Simulation summary

## Sr2Cu2SiGe (space group P-6m2)
mBEEF results
formation energy: -0.39 eV/atom

## BaSb2Al2O7 (space group R32, #155), [11-20] axis strained uniaxially by +1.2%
r²SCAN results
remark: without LO-TO splitting
highest zone-center phonon: 997 cm-1

## Al5As2Sb3 (space group I-4m2, #119), (001) in-plane biaxial strain of -1%
r²SCAN results
lattice constant a: 4.189 Å
lattice constant c: 30.16 Å
density: 4.078 g/cm³
mean distance to the nearest neighbour: 2.556 Å
shortest distance from As to its first shell of neighbours: 2.502 Å
longest distance from As to its first shell of neighbours: 2.503 Å

## gamma-Nb4N3 (space group I4/mmm, #139)
PBEsol results
resistivity from phonons at 300 K (in the basal plane): 27.56 μΩ cm
resistivity from phonons at 300 K (along c): 27.26 μΩ cm
electron-phonon coupling constant λ: 0.718
electrons' mean free path at 300 K: 3.856 nm
lab value: NbN0.75 (alloy): resistivity 109 μΩ cm (300 K)

## Al5N2P3 (space group R3m, #160)
HISS results
volume: 15.9 Å³/atom

## NiMn3 (space group Pm-3m, #221)
PBEsol results
remark: doubtful
density of states within about 0.2 eV of the Fermi level: 1.342 states/eV per atom
mean Fermi velocity: 2.716 10⁵ m/s
shear modulus (Hill average): 161.1 GPa
Young's modulus (Hill average): 409.5 GPa
elastic constant C11: 433.2 GPa
elastic constant C12: 231.0 GPa

## W5Mo2 (space group R-3m, #166)
PBEsol results
lowest optical phonon at the zone centre (negative if imaginary): 141.5 cm⁻¹

## Sr2IrGa (space group R3m)
SevenNet-l3i5 (machine-learned potential) results
remark: without LO-TO splitting
highest zone-center phonon: 227 cm-1

## CaNa2GeCl6 (space group R3, #146), (0001) in-plane biaxial strain of -1.5%
r²SCAN results
strain normal to the (0001) plane: 1.720 %

## LaNiGa3 (space group I4mm)
PBEsol results
resistivity from phonons at 300 K (in the basal plane): 21.52 μΩ cm
resistivity from phonons at 300 K (along c): 27.14 μΩ cm
electron-phonon coupling constant λ: 0.442
electrons' mean free path at 300 K: 6.360 nm

## BiZnCsBr6 (space group P312, #149)
SOGGA results
electron effective mass: 0.87 m_e

## Al2Se2Te (space group I4_1md, #109), external pressure of 4 GPa
r²SCAN results
lattice constant a: 7.069 Å
lattice constant c: 10.27 Å
density: 4.394 g/cm³
mean distance to the nearest neighbour: 2.408 Å
shortest distance from Te to its first shell of neighbours: 2.551 Å
longest distance from Te to its first shell of neighbours: 2.551 Å

## In6P5As (space group Pmm2, #25)
PET-OMAD-S (machine-learned potential) results
remark: without LO-TO splitting
highest zone-center phonon: 333 cm-1

## ScAs3Se6 (space group R3m, #160), lattice fixed to that of ScSb3Se6
r2SCAN0 results
calculated smallest direct gap: 1.857 eV

## TiP4 (space group C2/m, #12)
HSE06 results
density of states within about 0.2 eV of the Fermi level: 0.405 states/eV per atom

## CaMg2Al2Se6 (space group P1)
r²SCAN results
remark: without LO-TO splitting
highest zone-center phonon: 383 cm-1

## CsCl-type CoSi (space group Pm-3m, #221)
AM05 results
volume: 10.4 Å³/atom

## Nb4C2SeSTe2 (space group Cm, #8), (100) in-plane biaxial strain of +1.5%
rVV10 results
lowest optical phonon at the zone centre (negative if imaginary): 87.70 cm⁻¹

## Sr4Sb2O (space group I4mm, #107), lattice fixed to that of Sr4Bi2O
r²SCAN results
static dielectric constant: 19.8

## InNb6V (space group Pm-3, #200)
PBEsol results
bulk modulus: 179 GPa

## AlGaS2Se (space group Cm, #8)
r2SCAN+D3(BJ)-ATM results
mean electronic relative permittivity: 5.280
long-wavelength refractive index (mean over directions): 2.298

## InAuBaGe2 (space group I4mm, #107)
LDA results
volume: 23.3 Å³/atom

## ZnSc2GeO6 (space group R-3, #148)
r²SCAN results
remark: doubtful
hole mass (harmonic mean over directions): 3.532 m_e

## ScRhCuAl (space group F-43m)
HSE06 results
lowest optical phonon at the zone centre (negative if imaginary): 113.5 cm⁻¹